Computed values

Calculations on a neutral O interstitial in Hg2Zn4SeTe5 [P3m1] (36-atom cell) with revM06 yield a calculated widest gap in the density of states around EF of 2.368 eV and a calculated HOMO-LUMO gap of 2.368 eV.
With HSE06, we obtain for stannite-type Cu2HgGeS4 a calculated widest gap in the density of states around EF of 1.122 eV and a calculated HOMO-LUMO gap of 1.122 eV. Measurements on Cu2HgGeS4 (high-temperature orthorhombic, Pmn21) find a band gap of 1.6 eV.